First-principles data

Compound & Space group & Functional & Result \\
\hline
PbB₂O₂F₄ & P1 & r²SCAN & piezoelectric d coefficient for hydrostatic loading 21.4 pC/N; largest shear component of the piezoelectric tensor dij 31.8 pC/N; max. thickness-shear k² 12.2 % \\
GeOsS & Pmn2₁ & PBEsol, harmonic & lowest Γ-point optical phonon frequency (PBEsol, negative if imaginary) 112 cm-1; ω_max(Γ) (PBEsol, no NAC) 455 cm-1; PBEsol-calculated frequency of the lowest-lying cell-doubling phonon (negative for an unstable mode) 77 cm-1; GGA-PBEsol frequency of the leading phonon instability (negative, 0 if absent) 0 cm-1; upper edge of the PBEsol phonon spectrum 461 cm-1; mean vibrational frequency calculated with the PBEsol functional 241 cm-1 \\